Calculated properties

formula; space group; system; functional; remark; result
Si2GeSn; P-4m2; +1% biaxial strain in the (110) plane, other dimensions held; PET-MAD-S 1.6 (machine-learned potential); without LO-TO splitting; highest zone-center phonon 370 cm⁻¹
SnSrS2; Pmm2; -; PW91; -; computed smallest direct gap 0.474 eV